Calculated properties

monoclinic Ni3Pd2 (space group C2/m, monoclinic) / MEAM (force field) / shear modulus (Hill average) 64.55 GPa / Young's modulus (Hill average) 173.7 GPa / Poisson's ratio (Hill average) 0.345 / longitudinal speed of sound in a polycrystal 5.177 km/s / transverse speed of sound in a polycrystal 2.518 km/s / elastic Debye temperature 361.1 K
orthorhombic AlMo3 (space group Immm, orthorhombic) / PET-MAD-S 1.6 (machine-learned potential) / shear modulus (Hill average) 103.9 GPa / Young's modulus (Hill average) 265.4 GPa / Poisson's ratio (Hill average) 0.277 / longitudinal speed of sound in a polycrystal 6.312 km/s / transverse speed of sound in a polycrystal 3.507 km/s / elastic Debye temperature 466.7 K
cubic PtSbY (space group F-43m, cubic) / PBE / shear modulus (Hill average) 47.00 GPa / Young's modulus (Hill average) 121.2 GPa / elastic constant C11 157.0 GPa / elastic constant C12 65.44 GPa / elastic constant C44 47.85 GPa / Poisson's ratio (Hill average) 0.289
rhombohedral AlAs2CuLi2 (space group R3m, rhombohedral) / PET-MAD-S 1.6 (machine-learned potential) / shear modulus (Hill average) 29.46 GPa / Young's modulus (Hill average) 71.51 GPa / elastic constant C11 142.7 GPa / elastic constant C12 34.64 GPa / elastic constant C13 12.56 GPa / elastic constant C33 41.70 GPa